Compound & Space group & Case & Functional & Elastic Debye temperature [K] \\
\hline
ordered ZnS$_{0.5}$Te$_{0.25}$Se$_{0.25}$ & I$\bar{4}$ & superlattice, 1/1 stacking & PET-OMat-S (machine-learned potential) & 282.0 \\